Computed values

Compound & Space group & System & Functional & Remark & E$_{surf}$ [J/m²] \\
\hline
RbC & Pnma & (010) surface, 7.0 Å film & AM05 & doubtful: it includes the strain energy of another functional's geometry & 0.31 \\
orthorhombic MgCu$_2$SiS$_2$Se$_2$ & #42 & (1 1 0) surface, d$_{slab}$ = 13.8 Å & r2SCAN+SOC & doubtful: it includes the strain energy of another functional's geometry & 0.71 \\
cubic Cs$_3$IrH$_6$ & #225 & (1 1 0) surface, d$_{slab}$ = 9.5 Å & DFT (PBEsol) & - & 0.32 \\
orthorhombic RhPd$_5$ & #65 & (0 1 0) surface, d$_{slab}$ = 11.6 Å & HISS & doubtful: it includes the strain energy of another functional's geometry & 1.38 \\
monoclinic CdSnGe$_2$O$_6$ & #15 & (0 0 1) surface, d$_{slab}$ = 10.5 Å & BLYP & doubtful: it includes the strain energy of another functional's geometry & 0.21 \\
cubic Sc$_2$PtPd & #225 & (1 1 0) surface, d$_{slab}$ = 13.8 Å & r2SCAN+SOC & doubtful: it includes the strain energy of another functional's geometry & 1.31 \\
Co3Zn & P4/mmm & (110) surface, 8.9 Å film & DFT (PBEsol) & - & 2.41 \\
CuAuSn & F-43m & (110) surface, 10.7 Å film & TM & doubtful: it includes the strain energy of another functional's geometry & 1.08 \\
wurtzite-derived beryllium silicon nitride & - & (1 0 0) surface, d$_{slab}$ = 5.0 Å & DFT (PBEsol) & - & 2.22 \\
cubic IrRhZnSn & #216 & (1 1 0) surface, d$_{slab}$ = 11.0 Å & DFT (LDA) & doubtful: it includes the strain energy of another functional's geometry & 1.59 \\
orthorhombic Ga$_2$BN$_3$ & #44 & (1 0 0) surface, d$_{slab}$ = 4.4 Å & hybrid DFT (HSE06) & doubtful: it includes the strain energy of another functional's geometry & 1.71 \\
monoclinic Ti$_5$TaN$_6$ & #12 & (0 1 0) surface, d$_{slab}$ = 9.0 Å & DFT (PBEsol) & - & 2.75 \\